First-principles data

TlMgAsO4·6H2O (Pmn21)
functional: r²SCAN+rVV10
formation energy: -1.30 eV atom⁻¹

LaSnH (Cmcm), (130) surface
functional: DFT-r2SCAN
surface energy: 0.79 J m-2

Mn2Si (I4/mmm, no. 139)
functional: DFT-r2SCAN
elongation of the equilibrium morphology: 1.07
flatness of the Wulff construction: 1
area-weighted mean surface energy from the Wulff construction: 1.535 J m-2
formation energy of a 5-nanometer particle: -0.056 eV atom⁻¹
equilibrium crystal shape (ECS) sphericity Ψ: 0.92

FeCH3PO3·H2O (P21, no. 4)
functional: r²SCAN+rVV10
elastic shear modulus: 10 GPa
modulus of elasticity: 27 GPa

SrIr4Ge6 (I-42m, no. 121)
functional: DFT-r2SCAN
magnetization M: 0.00 Bohr magnetons per atom

Bi3Te2Se2 (C2/m, no. 12)
functional: r²SCAN+rVV10
formation energy: -0.27 eV atom⁻¹

TlUF6(100) (Fm-3m, no. 225)
functional: r²SCAN+rVV10
surface energy: 0.08 J m-2

K2SrNb2O7 (I4/mmm, no. 139)
functional: r²SCAN+rVV10
formation energy: -2.95 eV atom⁻¹